Formula & Symmetry & Functional & Result \\
\hline
defect chalcopyrite zinc gallium telluride & - & r2SCAN+rVV10 & hole mass (in the ab plane) 0.48 m_e; hole mass (along c) 0.54 m_e \\
LiCu2AsSe4 & No. 121 & r²SCAN & hole mass (in the ab plane) 0.67 m_e; hole mass (along c) 0.63 m_e \\
Ca3GaAs3 & No. 62 & r²SCAN & hole mass (along b) 0.20 m_e; hole mass (along c) 0.88 m_e; hole mass (along a) 1.0 m_e \\
Ca2YRuO6 & No. 7 & r²SCAN & hole mass (at 16° from c) 7.3 m_e; hole mass (at 16° from the normal to the bc plane) 13 m_e; hole mass (along b) 22 m_e \\
BaYAgTe2Se & No. 63 & r2SCAN+rVV10 & hole mass (along a) 0.29 m_e; hole mass (along b) 0.61 m_e; hole mass (along c) 1.2 m_e \\
Ra3Te2Se & No. 164 & r2SCAN+rVV10 & hole mass (in the ab plane) 0.87 m_e; hole mass (along c) 1.2 m_e \\
iron oxyfluoride & No. 14 & r2SCAN+U & hole mass (at 8° from the normal to the ab plane) 1.2 m_e; hole mass (along b) 3.3 m_e; hole mass (at 8° from a) 12 m_e \\
C8H10Br2N6Zn & P-1 & r2SCAN+rVV10 & hole mass (at 4° from [1−10]) 3.7 m_e; hole mass (at 9° from [110]) 9.0 m_e; hole mass (at 7° from c) 28 m_e \\
C6H8Be2F6N4 & C2/c & r2SCAN+rVV10 & hole mass (along b) 0.97 m_e \\
Cs2YPuSe4 & No. 10 & r2SCAN+rVV10 & hole mass (along b) 0.32 m_e; hole mass (at 8° from a) 1.3 m_e; hole mass (at 8° from the normal to the ab plane) 6.3 m_e \\
NaScPuBr6 & No. 163 & r2SCAN+rVV10 & hole mass (in the ab plane) 10 m_e \\
Li(H2SO4)3(HSO4) & No. 1 & r2SCAN+rVV10 & hole mass (at 3° from [1−10]) 19 m_e \\
TlHP2O6 & No. 2 & r²SCAN & hole mass (at 6° from b) 1.7 m_e; hole mass (at 6° from a) 2.8 m_e; hole mass (at 4° from the normal to the ab plane) 19 m_e \\
CdInPS & No. 160 & r2SCAN+rVV10 & hole mass (in the ab plane) 0.36 m_e; hole mass (along c) 2.0 m_e \\
Sr2CuRuO6 & No. 8 & r²SCAN & hole mass (at 5° from the normal to the bc plane) 11 m_e; hole mass (across that direction) 1.9 m_e \\
Cs3Rb3CdBr8 & No. 166 & r2SCAN+rVV10 & hole mass (in the ab plane) 32 m_e; hole mass (along c) 21 m_e \\
Rb3NaTe2 & No. 72 & r2SCAN+rVV10 & hole mass (along c) 3.2 m_e; hole mass (along a) 6.5 m_e; hole mass (along b) 36 m_e \\
barium bismuthate & No. 146 & r²SCAN & hole mass (in the ab plane) 3.5 m_e; hole mass (along c) 41 m_e \\
RbLi2P & No. 59 & r²SCAN & hole mass (along a) 0.30 m_e; hole mass (along b) 0.95 m_e; hole mass (along c) 32 m_e \\
La2CuFeO6 & No. 14 & r2SCAN+U & hole mass (at 2° from a) 0.43 m_e; hole mass (along b) 0.48 m_e; hole mass (at 2° from the normal to the ab plane) 2.9 m_e \\
LaMnTeO6 & No. 15 & r2SCAN+U & hole mass (at 31° from [10−1]) 1.9 m_e; hole mass (at 5° from [101]) 5.6 m_e; hole mass (along b) 11 m_e \\
K3ReO2(CN)4 & P-1 & r²SCAN & hole mass (at 11° from [110]) 13 m_e; hole mass (at 18° from [101]) 21 m_e \\
K3CoBr5 & No. 140 & r2SCAN+U+rVV10 & hole mass (in the ab plane) 3.0 m_e; hole mass (along c) 18 m_e \\
CsRbZnBr4 & P21/m & r2SCAN+rVV10 & hole mass (along b) 0.42 m_e; hole mass (at 10° from a) 6.6 m_e; hole mass (at 10° from the normal to the ab plane) 11 m_e \\